| Compound | Space group | Case | Method | Remark | Result |
|---|---|---|---|---|---|
| YFe2Si2 | I4/mmm | (001) surface, ending in half a plane of Y over Si | r²SCAN | - | outer atoms move out from slab middle (Y) -0.25 Å |
| γ-CuMoO4 | P-1 | (001) surface, ending in O over O, Cu, O, O, Mo, Cu, O, O, Mo, 2 O, O and O | r²SCAN | - | outer atoms move out from slab middle (O) -0.42 Å |
| pyrochlore bismuth platinate (111) surface | - | top layer 3 O, then BiPt3, from the bulk band edges | r²SCAN | - | ionization potential 4.85 eV |
| Ca6MoO8 | I4/mmm, #139 | - | r2SCAN+U | - | nearest neighbours (Mo–O) 2.05 Å; nearest neighbours (Ca–O) 2.36 Å |
| Sr2Fe3O3Se2 (100) surface | Pbam, #55 | top layer Fe, then O | r²SCAN | - | empty surface states below conduction bottom 0.34 eV; tensile surface stress averaged over directions 1.2 N/m |
| BaBi2O4 | C2/m | - | r2SCAN+rVV10 | - | computed layer band gap 3.72 eV; computed layer least direct gap 3.75 eV; computed layer band gap with spin-orbit coupling 3.41 eV |
| Mn3Ni (10-10) surface | P63/mmc, #194 | top layer 2 Mn, then MnNi | r²SCAN | - | work function 4.31 eV |
| gallium arsenide (GaAs) | - | O substitutional on As complexed with an In substitutional on Ga (OAs–InGa) | HSE | the host may rearrange around O_As(-1) | binding energy (positive if they attract) (Fermi level at the conduction band's bottom) 0.54 eV |
| Ca4MgSi2N6 | Fddd, #70 | Si antisite on the Mg site (SiMg), under the most favorable growth conditions for the defect | r2SCAN with HSE06 band edges | further charges may be stable | formation energy with Fermi level in mid gap 2.43 eV |
| Ag2IrCl6 | R-3, #148 | - | r2SCAN+rVV10 | - | formation energy -0.70 eV per atom |
| bismuth selenite (Bi2(SeO3)3) | P21/c, #14 | Li interstitial defect (Li_{i}) | r2SCAN with HSE06 band edges | further charges may be stable | emission width at 300 K (hole capture at charge 0) 0.82 eV |
| LiSc3Cl8 | R-3m | - | r2SCAN+rVV10 | - | nearest neighbours (Li–Cl) 2.53 Å; nearest neighbours (Sc–Cl) 2.54 Å |